DFT results

At the r2SCAN+rVV10 level, the band of the rock of CH3 bonded to C (mixed with the rock of CH2 bonded to C and N; the 3rd highest in wavenumber of 3 such; 2 modes per cell) at the reacting site after the step N-H* + Hf(NEtMe)4 → N-Hf(NEtMe)3* + HNEtMe on (101) surface of α-cristobalite SiO₂ with 4.9 NH₂ groups per nm² (in-plane cell area of 1.6 nm²) (remark: not checked against measurements; one of several forms of this termination; the product may have lower forms) shows an infrared intensity (per cell, field normal to the surface) of 5.1 km/mol.
At the r2SCAN+rVV10 level, the band of the bend of CH bonded to two C and Ru (the 5th highest in wavenumber of 6 such; 7 modes per cell) at the reacting site after the step Ru(EtCp)2 → C14H17Ru* + H* (Ru(EtCp)2 dissociates at a C-H bond of an ethyl's CH3) on Ir(111), with a quarter layer of O in fcc hollows (2×2) (1.0 nm² cell) (remark: not checked against measurements; the product may have lower forms) shows an infrared intensity (per cell, field normal to the surface) of 4.8 km/mol.
According to rev-vdW-DF2, the band of the free S-H stretch of weakly hydrogen-bonded SH2 bonded to Zn (one mode per cell) at the reacting site after the step S-H* + HfCl4 → S-HfCl3* + HCl on (110) face of zinc-blende ZnS covered with one H₂S per outermost zinc atom, with one in three molecules dissociated into SH and H (in-plane cell area of 1.2 nm²) (remark: not checked against measurements; the product may have lower forms) has an infrared intensity (per cell, field normal to the surface) of 0.1 km/mol.
At the r2SCAN+rVV10 level, the band of the N-H stretch of weakly hydrogen-bonded NH bonded to two Hf and Si (one mode per cell) at the reacting site after the step N-H* + SiMe3(NMe2) → N-SiMe3* + HNMe2 on aminated monoclinic HfO₂(001) covered with bridging NH₂ (3.8 per nm²) and bridging OH (3.8 per nm²) (in-plane cell area of 1.1 nm²) (remark: not checked against measurements; the product may have lower forms) shows an infrared intensity (per cell, field normal to the surface) of 3.2 km/mol.
According to rev-vdW-DF2, the band of the bend of SiH bonded to four Mo (the lower in wavenumber of 2 such; one mode per cell) at the reacting site after the step SiH3* → SiH2* + H* (earlier: SiH4 dissociates at its bond to H) on pristine Mo(110) (in-plane cell area of 1.1 nm²) (remark: not checked against measurements; the product may have lower forms) has an infrared intensity (per cell, field normal to the surface) of 0.0 km/mol.
At the DFT-PBEsol level, the band of the bend of GeH bonded to two Ge and Si (2 modes per cell) at the reacting site before the step Si-H* + Hf(NMe2)4 → Si-Hf(NMe2)3* + HNMe2 on H-saturated Si₀.₅Ge₀.₅(100)-(2×1) with one H per dimerized surface atom (in-plane cell area of 1.2 nm²) (remark: not checked against measurements; one random arrangement of the alloy) shows an infrared intensity (per cell, field normal to the surface) of 0.3 km/mol.
At the rev-vdW-DF2 level, the band of the symmetric stretch of H bonded to two B (the higher in wavenumber of 2 such; one mode per cell) at the reacting site after the step Si-H* + B2H6 → Si-B2H5* + H2 on Si(100)-(2×1) with the dangling bond of each dimer atom saturated by H (in-plane cell area of 1.2 nm²) (remark: not checked against measurements; the product may have lower forms) shows an infrared intensity (per cell, field normal to the surface) of 0.0 km/mol.
At the rev-vdW-DF2 level, the band of the umbrella of CH3 bonded to N (6 modes per cell) at the reacting site after the step O-H* + Hf(NMe2)4 → O-Hf(NMe2)3* + HNMe2 on AlN(101̄0) slab with a single H adsorbed on every top-layer N and a single OH on every top-layer Al (in-plane cell area of 0.9 nm²) (remark: not checked against measurements; the product may have lower forms) shows an infrared intensity (per cell, field normal to the surface) of 1.0 km/mol.
At the rev-vdW-DF2 level, the band of the wag of NH2 bonded to Hf and Si (mixed with the Si-N stretch of NH2 bonded to Hf and Si; the 4th highest in wavenumber of 4 such; one mode per cell) at the reacting site after the step N-H* + HfI4 → N-HfI3* + HI on (0001) surface of β-Si₃N₄ bearing 6.0 NH₂ and 6.0 NH per square nanometer (in-plane cell area of 1.5 nm²) (remark: not checked against measurements; the product may have lower forms; less sure, as it couples to atoms that were held) shows an infrared intensity (per cell, field normal to the surface) of 1.3 km/mol.
According to r2SCAN+rVV10, the band of the O-H stretch of weakly hydrogen-bonded OH bonded to two Zn (one mode per cell) at the reacting site before the step O-H* + O-SiH3* → (O)2SiH2* + H2 (earlier: SiH3(NiPr2) binds at O-H and loses NiPr2 as HNiPr2) on amorphous InGaZnO₄ surface carrying 6.9 × 10¹⁴ OH/cm² (in-plane cell area of 1.2 nm²) (remark: not checked against measurements; one small patch, and a learned potential made the glass) has an infrared intensity (per cell, field normal to the surface) of 19 km/mol.
According to DFT-PBEsol, the band of the S-H stretch of weakly hydrogen-bonded SH bonded to Ge (2 modes per cell) at the reacting site before the step S-H* + MoO2Cl2 → S-MoO2Cl* + HCl on Ge(100)-(2×1), with one SH and one H on each dimer, and every SH on the same side of the row (1.3 nm² cell) (remark: not checked against measurements; rough, from few k-points) has an infrared intensity (per cell, summed over both in-plane directions) of 430 km/mol.
At the r2SCAN+rVV10 level, the band of the bend of OH bonded to two Al (the 3rd highest in wavenumber of 4 such; one mode per cell) at the reacting site after the step O-H* + Si(nPr)Cl3 → O-Si(nPr)Cl2* + HCl on hydroxylated α-Al2O3(0001), with 15.3 bridging OH per nm² (1.4 nm² cell) (remark: not checked against measurements; the product may have lower forms) shows an infrared intensity (per cell, field normal to the surface) of 0.1 km/mol.
According to DFT-PBEsol, the band of the Zn-C stretch of CH2 bonded to C and Zn (one mode per cell) at the reacting site after the step ZnEt2 → ZnEt* + Et* on pristine Ru(0001) (in-plane cell area of 1.0 nm²) (remark: not checked against measurements; the product may have lower forms) has an infrared intensity (per cell, field normal to the surface) of 4.2 km/mol.
At the r2SCAN+rVV10 level, the band of the C-C stretch of CH bonded to two C (mixed with the bend of CH bonded to two C; the highest in wavenumber of 4 such; one mode per cell) at the reacting site after the step RuCp2 → Ru(C5H5)* + C5H5* on bare Al(111) (1.1 nm² cell) (remark: not checked against measurements; the product may have lower forms) shows an infrared intensity (per cell, field normal to the surface) of 0.0 km/mol.
At the DFT-PBEsol level, the band of the bend of OH bonded to two Zr (the highest in wavenumber of 3 such; 3 modes per cell) at the reacting site before the step O-H* + MoO2Cl2 → O-MoO2Cl* + HCl on hydroxylated (001) face of monoclinic-phase ZrO₂ with bridge-bonded OH at an areal density of 7.5 nm⁻² (in-plane cell area of 1.1 nm²) (remark: not checked against measurements) shows an infrared intensity (per cell, field normal to the surface) of 4.6 km/mol.
At the rev-vdW-DF2 level, the band of the antisymmetric C-H stretch of CH3 bonded to N (2 modes per cell) at the reacting site after the step SiMe3(NMe2) → SiMe3* + NMe2* on pristine Rh(111) (in-plane cell area of 1.0 nm²) (remark: not checked against measurements; the product may have lower forms) shows an infrared intensity (per cell, field normal to the surface) of 1.6 km/mol.